RPBE on r2SCAN geometries gives vacancy-mediated Au diffusion in Ti2AlC (No. 194) (on Al's site, paired with a vacancy of Al) (remark: the same calculation in r2SCAN missed its lab check) an activation energy of diffusion at a fixed vacancy concentration of 0.67 eV.